Q: What does Stillinger-Weber (force field) give for the (010) facet of Hg3S2Se in Cc, monoclinic (19.0 Å thick film)?
A: The surface energy is 0.60 J/m2.

Task: estimate the HSE06 hybrid DFT result for the (001) facet of scheelite-type barium molybdate in I41/a, tetragonal (9.5 Å thick film).
Answer: surface energy 0.36 J/m2

Task: estimate the vdW-DF-C09 result for the (100) facet of IrLaSbO in P4/nmm, tetragonal (12.6 Å thick film) (remark: doubtful: it includes the strain energy of another functional's geometry).
Answer: surface energy 1.41 J/m2

Q: What does r2SCAN meta-GGA give for the (11-20) facet of Ga4PdRh2Y in R-3m, rhombohedral (6.3 Å thick film)?
A: The surface energy is 1.36 J/m2.

Q: What does vdW-DF-C09 give for the (100) facet of SnSc5Te5 in C2/m, monoclinic (12.2 Å thick film) (remark: doubtful: it includes the strain energy of another functional's geometry)?
A: The surface energy is 1.25 J/m2.

Q: What does HSE06 hybrid DFT give for the (10-10) facet of RuTi4 in R-3m, rhombohedral (6.4 Å thick film) (remark: doubtful: it includes the strain energy of another functional's geometry)?
A: The surface energy is 2.60 J/m2.

Q: What does rVV10 give for the (100) facet of ScGeTaO6 in P42nm, tetragonal (9.3 Å thick film) (remark: doubtful: it includes the strain energy of another functional's geometry)?
A: The surface energy is 1.34 J/m2.

Q: What does DFT (PBEsol) give for the (11-20) facet of Zn2STe in R3m, rhombohedral (8.1 Å thick film)?
A: The surface energy is 0.27 J/m2.